Task: estimate the MN12-SX result for P$_\text{N}$ (next to 2 In, 3 Sc and 1 Y) in Y$_{3}$Sc$_{2}$InN$_{6}$ [Cm] (1 in 12).
Answer: calculated widest gap near the Fermi level 1.561 eV and calculated gap between filled and empty levels 1.561 eV

Task: estimate the optPBE-vdW result for an Y dopant on a La site (YLa) in Ba2LaRuO6 [No. 148] (1-in-4 replacement) (remark: not the ground state; doubtful: it includes the strain energy of another functional's geometry).
Answer: substitution energy -0.1 eV

Q: What does PBEsol+U+SOC give for CsRbCdNiF$_{6}$ [F-43m] (remark: not the ground state)?
A: The net magnetic moment is 0.2 μB per atom.

Q: What does PBEsol+DMFT give for Zr$_{2}$VFe$_{3}$ [R-3m]?
A: The largest lasting moment of a d shell in the paramagnet is 0.790 μB and the largest instantaneous moment of a d shell is 1.982 μB.

Task: estimate the MACE-MPA-0 (machine-learned potential) result for Co$_{4}$Ga [I4/m].
Answer: volume 11 Å³ per atom

Q: What does LDA give for ordered Zr$_{0.5}$Ti$_{0.5}$N(001) surface [I4$_{1}$/amd] (10.9 Å film) (remark: doubtful: it includes the strain energy of another functional's geometry)?
A: The surface energy is 1.7 J/m².

Q: What does r²SCAN give for Fe substituting for Ni in MgNi2P2 [I4/mmm] (1 in 10)?
A: The density of states within about 0.4 eV of the Fermi level is 0.443 states/eV per atom.

Task: estimate the SG4 result for Ca$_\text{Mg}$ in MgNiP [P4/nmm] (1 in 16).
Answer: substitution energy -0.4 eV

Task: estimate the PBEsol+D3(BJ) result for ordered Ga$_{0.6}$Al$_{0.4}$P(010) surface [Imm2] (9.6 Å film).
Answer: ionization potential 5.6 eV

Q: What does HSE03 give for FePt$_{4}$Zn(110) surface [P4/mmm] (5.8 Å film)?
A: The work function is 5.1 eV.

Task: estimate the HSE06 result for In$_{8}$Sn$_{3}$ [C2/m].
Answer: density of states within about 0.4 eV of the Fermi level 0.406 states/eV per atom

Q: What does r²SCAN give for Va$_\text{Ba}^{0}$ (next to 2 Ag and 1 Au) in Ba$_{8}$AuAg$_{3}$ [R-3m] (24-atom cell)?
A: The density of states within about 0.4 eV of the Fermi level is 1.002 states/eV per atom.